Formula; System; Theory; Remark; Result
isolated neutral Ne–Rh diatomic system; lowest-lying state found, classical elastic scattering, repulsive part of the interaction, Ne initially at rest, vs. Rh lab kinetic energy; scalar-relativistic r²SCAN; not checked against measurements; "elastic stopping cross section at 610 eV 527 eV Å²; elastic stopping cross section at 1830 eV 922 eV Å²; elastic stopping cross section at 6099 eV 1550 eV Å²; elastic stopping cross section at 18298 eV 2190 eV Å²"
isolated neutral Cr–Ru diatomic system; lowest-lying state found, classical elastic scattering, repulsive part of the interaction, Ru initially at rest, vs. Cr lab kinetic energy; scalar-relativistic r²SCAN; not checked against measurements; "elastic stopping cross section at 151 eV 243 eV Å²; elastic stopping cross section at 454 eV 477 eV Å²; elastic stopping cross section at 1514 eV 918 eV Å²; elastic stopping cross section at 4543 eV 1440 eV Å²"
isolated neutral H–F diatomic system; lowest-lying state found, classical elastic scattering, repulsive part of the interaction, H initially at rest, vs. F lab kinetic energy; scalar-relativistic r²SCAN; not checked against measurements; "elastic stopping cross section at 1985 eV 68.8 eV Å²; elastic stopping cross section at 5954 eV 88.7 eV Å²; elastic stopping cross section at 19848 eV 80.3 eV Å²"
an isolated pair of neutral Sb and I atoms; lowest electronic state found, classical scattering by the repulsive part of the potential, Sb striking I at rest, by laboratory energy; scalar-relativistic r²SCAN; not checked against measurements; "elastic stopping cross section at 196 eV 587 eV Å²; elastic stopping cross section at 588 eV 1110 eV Å²; elastic stopping cross section at 1959 eV 2100 eV Å²; elastic stopping cross section at 5878 eV 3350 eV Å²"
isolated neutral Cu–Ta diatomic system; lowest-lying state found, classical elastic scattering, repulsive part of the interaction, Ta initially at rest, vs. Cu lab kinetic energy; scalar-relativistic r²SCAN; not checked against measurements; "elastic stopping cross section at 135 eV 214 eV Å²; elastic stopping cross section at 405 eV 419 eV Å²; elastic stopping cross section at 1351 eV 817 eV Å²; elastic stopping cross section at 4054 eV 1380 eV Å²"
isolated neutral Ni–Tc diatomic system; lowest-lying state found, classical elastic scattering, repulsive part of the interaction, Tc initially at rest, vs. Ni lab kinetic energy; scalar-relativistic r²SCAN; not checked against measurements; "elastic stopping cross section at 160 eV 279 eV Å²; elastic stopping cross section at 480 eV 539 eV Å²; elastic stopping cross section at 1599 eV 1030 eV Å²; elastic stopping cross section at 4798 eV 1670 eV Å²"
an isolated pair of neutral Ru and Cd atoms; lowest electronic state found, classical scattering by the repulsive part of the potential, Cd striking Ru at rest, by laboratory energy; scalar-relativistic r²SCAN; not checked against measurements; "elastic stopping cross section at 211 eV 538 eV Å²; elastic stopping cross section at 634 eV 1020 eV Å²; elastic stopping cross section at 2112 eV 1940 eV Å²; elastic stopping cross section at 6337 eV 3210 eV Å²"
isolated neutral Ne–Ca diatomic system; lowest-lying state found, classical elastic scattering, repulsive part of the interaction, Ne initially at rest, vs. Ca lab kinetic energy; scalar-relativistic r²SCAN; not checked against measurements; "elastic stopping cross section at 299 eV 348 eV Å²; elastic stopping cross section at 896 eV 552 eV Å²; elastic stopping cross section at 2986 eV 866 eV Å²; elastic stopping cross section at 8958 eV 1060 eV Å²"
an isolated pair of neutral Hf and Bi atoms; lowest electronic state found, classical scattering by the repulsive part of the potential, Bi striking Hf at rest, by laboratory energy; scalar-relativistic r²SCAN; not checked against measurements; "elastic stopping cross section at 217 eV 653 eV Å²; elastic stopping cross section at 651 eV 1270 eV Å²; elastic stopping cross section at 2171 eV 2470 eV Å²; elastic stopping cross section at 6512 eV 4310 eV Å²"
isolated neutral Cu–Cs diatomic system; lowest-lying state found, classical elastic scattering, repulsive part of the interaction, Cs initially at rest, vs. Cu lab kinetic energy; scalar-relativistic r²SCAN; not checked against measurements; "elastic stopping cross section at 148 eV 285 eV Å²; elastic stopping cross section at 443 eV 547 eV Å²; elastic stopping cross section at 1478 eV 1030 eV Å²; elastic stopping cross section at 4434 eV 1640 eV Å²"
an isolated pair of neutral Re and Hg atoms; lowest electronic state found, classical scattering by the repulsive part of the potential, Hg striking Re at rest, by laboratory energy; scalar-relativistic r²SCAN; not checked against measurements; "elastic stopping cross section at 208 eV 601 eV Å²; elastic stopping cross section at 623 eV 1180 eV Å²; elastic stopping cross section at 2077 eV 2350 eV Å²; elastic stopping cross section at 6232 eV 4140 eV Å²"
isolated neutral Ne–Hg diatomic system; lowest-lying state found, classical elastic scattering, repulsive part of the interaction, Hg initially at rest, vs. Ne lab kinetic energy; scalar-relativistic r²SCAN; not checked against measurements; "elastic stopping cross section at 110 eV 68.0 eV Å²; elastic stopping cross section at 330 eV 121 eV Å²; elastic stopping cross section at 1101 eV 207 eV Å²; elastic stopping cross section at 3302 eV 306 eV Å²"
an isolated pair of neutral Fe and In atoms; lowest electronic state found, classical scattering by the repulsive part of the potential, Fe striking In at rest, by laboratory energy; scalar-relativistic r²SCAN; not checked against measurements; "elastic stopping cross section at 149 eV 287 eV Å²; elastic stopping cross section at 446 eV 529 eV Å²; elastic stopping cross section at 1486 eV 939 eV Å²; elastic stopping cross section at 4459 eV 1510 eV Å²"
isolated neutral B–Ca diatomic system; lowest-lying state found, classical elastic scattering, repulsive part of the interaction, B initially at rest, vs. Ca lab kinetic energy; scalar-relativistic r²SCAN; not checked against measurements; "elastic stopping cross section at 471 eV 313 eV Å²; elastic stopping cross section at 1412 eV 492 eV Å²; elastic stopping cross section at 4707 eV 645 eV Å²; elastic stopping cross section at 14122 eV 732 eV Å²"
isolated neutral Li–Cd diatomic system; lowest-lying state found, classical elastic scattering, repulsive part of the interaction, Li initially at rest, vs. Cd lab kinetic energy; scalar-relativistic r²SCAN; not checked against measurements; "elastic stopping cross section at 1720 eV 400 eV Å²; elastic stopping cross section at 5159 eV 617 eV Å²; elastic stopping cross section at 17198 eV 874 eV Å²; elastic stopping cross section at 51594 eV 1050 eV Å²"
isolated neutral Cd–Tl diatomic system; lowest-lying state found, classical elastic scattering, repulsive part of the interaction, Cd initially at rest, vs. Tl lab kinetic energy; scalar-relativistic r²SCAN; not checked against measurements; "elastic stopping cross section at 282 eV 757 eV Å²; elastic stopping cross section at 845 eV 1490 eV Å²; elastic stopping cross section at 2818 eV 2850 eV Å²; elastic stopping cross section at 8454 eV 4800 eV Å²"